Computed values

## a-Ga-Zn-O (cation ratio Ga:Zn = 1:2), O atom (bonded to 4 Zn; 2.71 Å from the defect) at interstitial H (charge -1; as H on metal; nearest metals Zn at 1.6 Å, Zn at 1.7 Å, Zn at 2.3 Å, Zn at 2.5 Å and Ga at 2.9 Å)
LAK on r2SCAN geometries results
remark: such values missed their lab check; a learned potential made the glass; usually not the lowest form at this charge
C_Q (e²qQ/h) of ¹⁷O: -2.59 MHz

## reaction of HF with SiF3–OSiH3 (model compound for SiO2) that cleaves the Si–O linkage in aqueous solution, A-type (associative) path, +1 explicit H2O, 1 M etchant
LC-ωPBE-D3(BJ)/SMD//B3LYP-D4 results
remark: this method missed its lab check
free energy of activation ΔG_act (25 °C, max. rise from reactants or any prior minimum): 63.7 kJ mol⁻¹
decadic logarithm of the Eyring–Polanyi rate per bond in s⁻¹ at 25 °C with etchant at 1 mol dm⁻³: 1.6

## Si, Pt-Sn pair (Pt(Si)–Sn(Si)), charge -1, spin 1/2, about C1 symmetry, nucleus: Sn with 3 Si at 2.55 to 2.56 Å and 1 Pt at 2.56 Å, part of the defect, 2.56 Å from the atom with the most spin
hybrid DFT (HSE06) results
remark: sensitive to the k-mesh; the isotropic part lacks core polarization
isotropic ¹¹⁹Sn hyperfine coupling constant A_iso: 102 MHz
A_dip(¹¹⁹Sn) (A∥ = A_iso + 2A_dip): -2.06 MHz

## α-cristobalite SiO2(101) with 4.9 single silanols per nm², band of the Mo-C stretch of CH3 bonded to Mo (one mode per cell) at the reacting site after the step O-MoCl4* + AlMe3 → O-MoMeCl3* + AlMe2Cl (earlier: MoCl5 binds at O-H and loses Cl as HCl), 1.6 nm² cell
r2SCAN+rVV10 results
remark: not checked against measurements; the product may have lower forms
infrared band strength per cell for out-of-plane polarisation: 11 km/mol

## a-In–Ga–Zn–O with cation ratio In:Ga:Zn = 3:2:1, H atom (neighbours In at 1.88 Å (which has 5 O), In at 1.94 Å (4 O); nearest O at 2.53 and 2.71 Å) at an O vacancy holding two H (charge +2; as one H on metal and a hydroxyl; the missing O was bonded to 2 In and 1 Ga; nearest metals In at 2.0 Å, In at 2.1 Å, Ga at 2.8 Å, Ga at 3.0 Å and Ga at 3.4 Å)
DFT (r2SCAN) results
remark: such values missed their lab check, which had only other elements; a learned potential made the glass
²H C_Q: 0.059 MHz
ηQ: 0.24

## amorphous GeS2, reaction S-S + NH3 → S-NH2 + H-S of one molecule with one S-S bond, at one 2.05 Å bond picked for a low transition state and for a low product, with the attacked S bonded to 1 S and 1 Ge, and the leaving S to 1 S and 1 Ge at an angle of 104° to the bond
PBE0-D3(BJ) on r2SCAN+rVV10 geometries results
remark: not checked against measurements; a learned potential made the glass; other bonds change too
encounter complex energy relative to the infinitely separated molecule and glass: -1.64 eV

## SiO2 on Si0.75Ge0.25(001) with the in-plane lattice parameter of the Si0.75Ge0.25 fixed to that of Si, Si dangling bond (backed by two Si and one Ge, a model of the Pb1 centre) near the interface, 1.0 Å into the Si0.75Ge0.25 from interface 1, total charge 0, reaction: Si-F + H2O → Si-OH + HF
RPBE results
remark: one path at one site in one model; a higher saddle may be missing; not checked against measurements
E(TS) w.r.t. isolated passivated site (q = 0) + gas-phase H2O: 1.96 eV

## a-Ga-Zn-O (cation ratio Ga:Zn = 5:1), Ga atom (neighbours O at 1.87, 1.92, 1.96 and 1.97 Å; H at 1.69 Å; nearest metal Zn at 2.77 Å; 1.69 Å from the defect) at an O vacancy holding two H (charge 0; as two H on metals; the missing O was bonded to 3 Ga; nearest metals Ga at 1.8 Å, Ga at 2.1 Å, Ga at 2.2 Å, Ga at 3.1 Å and Zn at 3.4 Å)
LAK on r2SCAN geometries results
remark: such values missed their lab check; a learned potential made the glass
⁷¹Ga quadrupole coupling C_Q (eQV_zz/h): 16.3 MHz
ηQ: 0.48